{"compound": "Ti3TaSe8", "space_group": "P-3m1", "system": "(0001) in-plane biaxial strain of +1.2%", "method": "GFN1-xTB (tight binding)", "remark": "doubtful: it relaxed to a cell whose proportions differ from the given one's by over 8%", "near-Fermi-level density of states (DOS, window half-width ≈ 0.4 eV) [states/eV per atom]": 0.905, "E_strain [meV per atom]": 2.368, "average in-plane stress (tensile positive) [GPa]": 1.238}
{"compound": "ordered W0.5Mo0.5N", "space_group": "P3m1", "system": "+3% (0001) biaxial strain, out-of-plane dimension fixed", "method": "r²SCAN", "near-Fermi-level density of states (DOS, window half-width ≈ 0.4 eV) [states/eV per atom]": 0.396, "average in-plane stress (tensile positive) [GPa]": 22.84}